| compound | case | functional | remark | result |
|---|---|---|---|---|
| 4H-SiC | F at the C position, 4H polytype, C(h) site, q = +3, no phonon-carrier scattering, defect concentration 1×10²⁰ cm⁻³, T = 300 K, RTA | r2SCAN + T-matrix and Boltzmann transport | this method missed its lab check on dopants that give free carriers; the defect's scattering is probably a little low; rough, as a distortion around the defect is nearly unstable | phonon frequency (below which 50% of the heat is carried) 2.6 THz; phonon mean free path (below which 50% of the heat is carried) 1100 nm |
| substitutional Al on the Hf site with a paired O vacancy at the 180° domain boundary on the (010) plane in polar Pca2₁ Hf$_{0.5}$Zr$_{0.5}$O$_{2}$ | tetragonal pattern maintained, in-register polar layers, cation planes alternating along the c axis, defect charge +1, sites (0, 0, 0) and (-0.25, -0.25, 0.25) in nonpolar parent coordinates, O site with CN = 3, DW area per defect 53 Å² | r2SCAN+rVV10 | not checked against measurements; uncorrected for its images' field, which can attract the wall | size of its energy difference between the two domains 0.140 eV |
| α-cristobalite SiO2(101) with 4.9 single silanols per nm² | band of the rock of CH3 bonded to Si (the 2nd highest in wavenumber of 4 such; one mode per cell) at the reacting site after the step O-H* + SiMe3Cl → O-SiMe2Cl* + CH4, 1.6 nm² cell | r2SCAN+rVV10 | not checked against measurements; the product may have lower forms | infrared intensity (per cell, field normal to the surface) 3.0 km/mol |
| a-InGaZnO (In:Ga:Zn = 1:2:1) | O atom (bonded to 1 In and 3 Zn; 2.60 Å from the defect) at an O vacancy holding one H (charge +1; as H on metal; the missing O was bonded to 1 In, 2 Ga and 1 Zn; nearest metals Ga at 1.8 Å, Ga at 2.1 Å, In at 2.2 Å, Zn at 2.4 Å and Zn at 3.6 Å) | r2SCAN | such values missed their lab check; a learned potential made the glass; the sign means little, as η is near 1 | quadrupole coupling C_Q of ¹⁷O -0.79 MHz; field-gradient asymmetry η 0.93 |
| adsorbed C$_{2}$H$_{6}$ on bare Ir(111) | molecular adsorption, coverage 0.98 nm⁻² | r2SCAN+rVV10 | - | net Bader charge on the adsorbate 0.01 e; work function change on adsorption -0.38 eV |
| Al,Ge-codoped polar orthorhombic (Pca2_1) Hf$_{0.5}$Zr$_{0.5}$O$_{2}$ with Al on 12.5% and Ge on 6.25% of the cation sites and compensating vacancies on 3.12% of the O sites | zero pressure, one Hf$_{13}$Zr$_{13}$Al$_{4}$Ge$_{2}$O$_{62}$ SQS | r2SCAN+rVV10 | the polar phase is strongly distorted | effective coordination number of Al 4.7; mean bond length of Al 1.861 Å; effective coordination number of Hf 5.9; mean bond length of Hf 2.089 Å; effective coordination number of Zr 6.4; mean bond length of Zr 2.131 Å |
| gas-phase ion-pair formation e⁻ + 1-C4H8 → CH3CHCHCH2⁺ + H⁻ + e⁻ | parent molecule: 1-butene | CCSD(T)//ωB97X-D3(BJ) | not checked against measurements | thermochemical threshold energy at 0 K 10.30 eV |
| Si nitride Si-N bond cleavage by HF$_{2}$⁻ (Si(NH$_{2}$)$_{3}$-NHSiF$_{3}$ cluster, aqueous phase) | explicit solvation by 3 further H2O, 1 mol dm⁻³ etchant, by an associative mechanism | ωB97M-V/SMD//B3LYP-D4 | this method missed its lab check | electronic energy of the reactant complex relative to the separated reactants -46.6 kJ/mol; electronic energy of the first transition state relative to the separated reactants (Si-F forms) -30.4 kJ/mol; electronic energy of the first intermediate relative to the separated reactants (adduct) -117.4 kJ/mol; electronic energy of the second transition state relative to the separated reactants (2 H transfers) -18.4 kJ/mol; electronic energy of the second intermediate relative to the separated reactants (adduct) -30.0 kJ/mol; electronic energy of the third transition state relative to the separated reactants (Si-N breaks and H transfer) -19.1 kJ/mol |